{"formula": "Fm-3m CaF2(111) on F-43m AlP(111)A, fit 2", "xc": "r2SCAN+rVV10 with HSE06 band edges", "hole barrier from CaF2 into AlP [eV]": -5.76, "electron barrier from AlP into CaF2 [eV]": 1.47}
{"formula": "P42/mnm MgF2(110) on Pnma Ca2GeO4(101), fit 2", "xc": "r2SCAN+rVV10 with HSE06 band edges", "hole barrier from MgF2 into Ca2GeO4 [eV]": -4.06, "electron barrier from Ca2GeO4 into MgF2 [eV]": 0.120}
{"formula": "KTaO3(110)/hexagonal Si3N4(10-10) heterostructure", "xc": "r2SCAN+rVV10 with HSE06 band edges", "hole barrier from KTaO3 into Si3N4 [eV]": -1.82, "electron barrier from Si3N4 into KTaO3 [eV]": -4.18}
{"formula": "AlInP2(100) [zincblende (110)]/tetragonal BaTiO3(110) heterostructure", "xc": "r2SCAN+rVV10 with HSE06 band edges", "hole barrier from AlInP2 into BaTiO3 [eV]": 3.22, "electron barrier from BaTiO3 into AlInP2 [eV]": 2.13}
{"formula": "PbClF(001)/PrOCl(001) heterostructure", "xc": "r2SCAN+rVV10 with HSE06 band edges", "remark": "4f levels left out", "hole barrier from PbClF into PrOCl [eV]": -0.534, "electron barrier from PrOCl into PbClF [eV]": -2.14}
{"formula": "P63mc CdBr2(0001) [4H polytype] on F-43m GaAs(111)B", "xc": "r2SCAN+rVV10 with HSE06 band edges", "hole barrier from CdBr2 into GaAs [eV]": -3.68, "electron barrier from GaAs into CdBr2 [eV]": -1.10}
{"formula": "NaBr(100)/Mg3NF3(100) heterostructure", "xc": "r2SCAN+rVV10 with HSE06 band edges", "hole barrier from NaBr into Mg3NF3 [eV]": -0.449, "electron barrier from Mg3NF3 into NaBr [eV]": -0.594}
{"formula": "R-3 MgPSe3(0001) on P63/mmc LiO(0001)", "xc": "r2SCAN+rVV10 with HSE06 band edges", "hole barrier from MgPSe3 into LiO [eV]": -1.64, "electron barrier from LiO into MgPSe3 [eV]": -3.00}
{"formula": "Fm-3m SrF2(110) on Pnma YScO3(001)", "xc": "r2SCAN+rVV10 with HSE06 band edges", "hole barrier from SrF2 into YScO3 [eV]": -3.84, "electron barrier from YScO3 into SrF2 [eV]": -1.07}
{"formula": "Fm-3m PbSe(100) on Fd-3m Si(100)", "xc": "r2SCAN+rVV10 with HSE06 band edges", "hole barrier from PbSe into Si [eV]": 0.239, "electron barrier from Si into PbSe [eV]": -0.566}
{"formula": "PbI2(0001) [4H polytype]/Ag2SiS3(10-1) heterostructure", "xc": "r2SCAN+rVV10 with HSE06 band edges", "hole barrier from PbI2 into Ag2SiS3 [eV]": -0.260, "electron barrier from Ag2SiS3 into PbI2 [eV]": -0.568}
{"formula": "MgCN2(01-12)/TaON(100) heterostructure", "xc": "r2SCAN+rVV10 with HSE06 band edges", "hole barrier from MgCN2 into TaON [eV]": 0.404, "electron barrier from TaON into MgCN2 [eV]": 2.35}
{"formula": "NaF(100)/MgTa2O6(100) heterostructure", "xc": "r2SCAN+rVV10 with HSE06 band edges", "hole barrier from NaF into MgTa2O6 [eV]": -1.90, "electron barrier from MgTa2O6 into NaF [eV]": 2.50}
{"formula": "NaYS2(0001)/NaErS2(0001) heterostructure, coincidence cell 3", "xc": "r2SCAN+rVV10 with HSE06 band edges", "remark": "4f levels left out", "hole barrier from NaYS2 into NaErS2 [eV]": -0.0695, "electron barrier from NaErS2 into NaYS2 [eV]": -0.0262}
{"formula": "MgF2(101)/Mg2PN3(100) heterostructure", "xc": "r2SCAN+rVV10 with HSE06 band edges", "hole barrier from MgF2 into Mg2PN3 [eV]": -4.54, "electron barrier from Mg2PN3 into MgF2 [eV]": -0.0580}
{"formula": "SiO2(100) (P41212)/KNdTe2(10-14) heterostructure", "xc": "r2SCAN+rVV10 with HSE06 band edges", "remark": "4f levels left out", "hole barrier from SiO2 into KNdTe2 [eV]": -3.43, "electron barrier from KNdTe2 into SiO2 [eV]": 2.54}